Computed values

Formula; Symmetry; System; Method; Result; measured
hexagonal tantalum monophosphide; P6₃/mmc; -; PBE; D(E) averaged from about 0.2 eV below to about 0.2 eV above EF 0.596 states/eV per atom; -
3C-SiC; F-43m; -3.6% biaxial strain in the (001) plane, other dimensions held; LDA; average electron effective mass 0.29 m0; unstrained SiC (zincblende, F-43m): electron mass = 0.31 m_e
zinc-blende indium monophosphide; F-43m; -; HSE06; calculated bandgap energy 1.47 eV; band gap = 1.3 eV (p-type)
tetragonal ordered PdGe₀.₅Si₀.₅; P4/mmm; -; PBEsol; "D(E) averaged from about 0.2 eV below to about 0.2 eV above EF 0.480 states/eV per atom; ⟨vF⟩ 6.626 10⁵ m/s; Voigt–Reuss–Hill shear modulus 10.68 GPa; elastic constant C11 189.7 GPa; elastic constant C12 128.1 GPa; elastic constant C13 117.6 GPa"; -